Simulation summary

DFT-PBEsol gives V substituting for Ru at the basal ⟨a⟩ edge dislocation in Ru (P6_3/mmc) (1/3⟨11-20⟩(0001) slip system, line direction ξ = ⟨1-100⟩, 1 defect per 9.3 Å of line length) a bulk value of the shortest V bond length of 2.62 Å and a Löwdin charge of V in the bulk of 0.35 e. DFT-r2SCAN predicts that substitutional Zr on the Ti site in amorphous Ru50Ti50 (avg. over sites) (remark: not checked against measurements; a learned potential made the glass; only 1 site gave a value) has a substitutional energy with respect to bulk zirconium and bulk titanium of 0.52 eV. PBEsol on r2SCAN+rVV10 geometries gives an unsupported ultrathin film of rutile-phase TiO2 (P42/mnm) consisting of 6 cation planes parallel to (110) (2×1 cell, bare, 1 Ca and 1 V_O per 38 Å² cell with Ca substituted for Ti, dopants in the outermost cation layer) (remark: not checked against measurements) a solution energy (taking up rock-salt CaO and giving off rutile TiO2) of 0.063 eV per Ca and a doping-induced change in the vacuum level difference (dopant-side surface minus opposite surface) of -0.96 eV. r2SCAN+rVV10 predicts that Ce-doped antipolar orthorhombic Pbca Hf0.5Zr0.5O2 with 12.5% of the cation sites occupied by Ce (lattice-matched to the polar phase's (111) plane under +2% biaxial strain, own minimum-energy orientation, cation disorder from a single Hf14Zr14Ce4O64 SQS) has an average effective coordination number of O of 3.4 and an average bond distance of O to its bonded neighbors of 2.171 Å.